rev-vdW-DF2 run on TaMo2ReS8 [#10], under 3 GPa finished: volume = 17 Å3/atom
r2SCAN+D3(BJ) run on In3AlGa2P6 [#157] finished: volume = 23 Å3/atom
Tersoff (force field) run on Si2C3 [#119], uniaxial strain ε = -2.4% along [001] finished: volume = 9 Å3/atom
r2SCAN+rVV10 run on GeGa2Sb2S7 [#156] finished: volume = 21 Å3/atom
PET-MAD-S 1.6 (machine-learned potential) run on ordered Ge0.125Si0.875 [#156] finished: volume = 20 Å3/atom
r²SCAN run on ordered Mg0.2Zn0.8O [#156], P3m1 chemical order, 20% hetero-pairs finished: volume = 12 Å3/atom
r²SCAN run on Ca2TiRuO6 [#87] finished: volume = 11 Å3/atom
MACE-MPA-0 (machine-learned potential) run on ordered Si3.5Ge1.5C2 [#44] finished: volume = 14 Å3/atom